First-principles data

| crystal | symmetry | method | result |
|---|---|---|---|
| double perovskite Ba₂LuNbO₆ | - | GW (G₀W₀@r2SCAN) | computed bandgap energy 4.91 eV |
| goethite (FeO(OH)) | Pnma | DFT-r2SCAN | shear modulus G 68 GPa; Young modulus 171 GPa |
| Rb₂AuBi | Cmcm, orthorhombic | DFT-HSE06 | computed bandgap energy 1.28 eV |
| CrHfF₆ | I4/mmm, tetragonal | r2SCAN+U | density 4.14 g/cm³; decomposition energy ΔEd (compound minus competing phases) 34 meV/atom |
| monoclinic La₂NiMnO₆ | - | DFT-PBE | density 6.83 g/cm³; cohesive energy 6.04 eV atom⁻¹ |
| Nb₂Ir₂GaAs | P4̄m2, tetragonal | DFT-r2SCAN | ΔHf -0.70 eV atom⁻¹ |
| V4Cr3Sn | Im-3m | DFT-PBE | bulk modulus B 198 GPa |
| KCdP | P4/nmm | HSEsol | magnetic moment 0.00 Bohr magnetons per atom |